Calculated properties

- clean Al(110) + 2.2 O/nm², recoil ejection of AlO from the surface, kick along the outward normal to the group AlO as a whole with ligands that it shared with its neighbours, which has 6 Al-Al, 1 Al-O and 2 O-Al bonds to the surface and whose Al lies 1.29 Å below the highest atom, 0.90 nm² cell at 0 K, one trajectory after a recoil of 8.59 eV: r²SCAN molecular dynamics gain in potential energy (at 108.7 fs) 5.78 eV, gain in potential energy (at 147.5 fs) 5.90 eV, gain in potential energy (at 150.5 fs) 5.68 eV, gain in potential energy (at 153.5 fs) 5.49 eV, gain in potential energy (at 156.5 fs) 5.37 eV
- surface reaction CCO_ads → CO_ads + C_ads over Ir(100): harmonic transition-state theory on rev-vdW-DF2 (remark: this method missed its lab check on barriers) log10 of the forward rate constant in s⁻¹ (200 °C) 6.7, log10 of the forward rate constant in s⁻¹ (300 °C) 7.8, log10 of the forward rate constant in s⁻¹ (400 °C) 8.5, log10 of the backward rate constant in s⁻¹ (300 °C, per site at unit coverages) -1.0